{"compound": "BuOH adsorbed on bare Cu2O(111)", "system": "coverage 0.81 per nm², intact", "method": "r2SCAN+rVV10", "net charge of the adsorbed species by Bader partitioning [e]": 0.04, "vacuum level shift ΔE_vac due to adsorption [eV]": -0.66}